Calculated properties

reaction Ru(CH2CHCHCH2)(CO)3(g) + 3/8 (CH3)3CNH2(g) → Ru(s) + 11/8 CH2CHCHCH2(g) + 3/8 CH3CCH(g) + 3/2 CO2(g) + 3/8 HCN(g)
functional: ωB97M(2) with measured sublimation enthalpies
remark: the same calculation in ωB97M-V missed its lab check
reaction enthalpy at 298 K: 1.75 eV